A Ga atom (with a share of the trapped electrons; neighbours O at 1.86, 1.88 and 2.03 Å; nearest metal Zn at 2.42 Å; 1.43 Å from the defect) at an O vacancy (charge 0; the missing O was bonded to 1 Ga and 2 Zn; nearest metals Ga at 1.4 Å, Zn at 1.8 Å, Ga at 2.9 Å, Zn at 3.1 Å and Ga at 3.8 Å) in InGaZnO4 (amorphous, low density, 5.53 g/cm³) was studied in HSE06 on r²SCAN geometries (remark: such values missed their lab check; a learned potential made the glass), where its quadrupole coupling C_Q of ⁷¹Ga equals -28.5 MHz and its field-gradient asymmetry η equals 0.82.